At the PBEsol ΔSCF on r2SCAN+rVV10 geometries level, a surface O atom (bonded to H and Si, and to Hf of the adsorbate; 3.4 Å below the adsorbate-free surface's top heavy atom) beside intact adsorbed HfCl4 on TMS-functionalized α-cristobalite SiO2(101) with 2.4 O-TMS and 2.4 OH per nm² (θ = 0.61 nm⁻²) (remark: its lab check passed, but had no case like this; one of several forms of this termination) shows an O 1s binding energy (referenced to the vacuum level of the adsorbate-free surface, calibrated to one measured line) of 538.74 eV and an O 1s binding energy shift relative to the substrate peak of 1.52 eV.